Computed values

| Crystal | Space group | System | Theory | Remark | Result |
|---|---|---|---|---|---|
| zinc metaphosphate | Cc, no. 9 | uniaxial [100] strain of +1% | HSE06@PBE | - | calculated band gap 6.86 eV |
| Nb1 O5 Ta1 | Pm, no. 6 | -2.25% [100] uniaxial strain, lateral dimensions fixed | DFT (PBEsol) | doubtful | hole mass (harmonic mean over directions) 2.121 m_e |
| Au1 Cs2 F6 Pt1 | Fm-3m, no. 225 | - | DFT (PBEsol) | doubtful: it includes the strain energy of another functional's geometry | formation energy -1.87 eV/atom |
| ordered Sn0.5Si0.5O2 | Cmmm, no. 65 | - | DFT (PBE) | - | lowest optical phonon at the zone centre (negative if imaginary) 142.2 cm⁻¹; mean electronic relative permittivity 4.152 |
| Cd1 La2 P2 Te1 | P-6m2, no. 187 | - | PET-OMat-S (machine-learned potential) | - | elastic constant C11 59.80 GPa; elastic constant C12 32.70 GPa; elastic constant C13 32.84 GPa; elastic constant C33 82.46 GPa; elastic constant C44 -0.71 GPa |
| ordered In0.25Ga0.25Al0.5N | P-42m, no. 111 | - | PET-OMat-S (machine-learned potential) | - | volume 12.1 Å³/atom |
| ordered MoS0.25Se1.25Te0.5 | P3m1, no. 156 | ordered P3m1 structure with 4% unlike-atom pairs | SevenNet-0 (machine-learned potential) | doubtful: it includes the strain energy of another functional's geometry | energy relative to the P3m1 order with 12% unlike pairs 1.492 meV/atom |
| Cd1 Pb1 Se3 Sn1 | I4mm, no. 107 | at the lattice parameters of PbSnCdS3 | DFT (PBEsol) | - | density of states within about 0.2 eV of the Fermi level 0.106 states/eV per atom |